First-principles data

* AlBiO3 (space group #12), under biaxial strain of -1% in the (001) plane: GGA-PBEsol volume 12.0 Å3/atom
* PtPd7 (space group Cmmm), +3% uniaxial strain along [001]: GFN1-xTB (tight binding) volume 16.0 Å3/atom
* SrPtSn2Ge (space group #107): SG4 volume 23.6 Å3/atom
* Ag4Hg2Si2SeSTe6 (space group #1): GGA-PBEsol volume 28.6 Å3/atom